First-principles data

K₂MgV₃F₁₂ (C2/m, #12); r²SCAN+U; magnetisation μ_0M 0.29 T; spin polarization at E_F 100 %